Simulation summary

r2SCAN gives K$_{3}$Y(BO$_{3}$)$_{2}$ [Pnnm] a calculated lowest direct bandgap of 3.75 eV.
r2SCAN predicts that Ca$_{2}$MgCrN$_{4}$ [Pmn2$_{1}$] has a calculated lowest direct bandgap of 1.85 eV.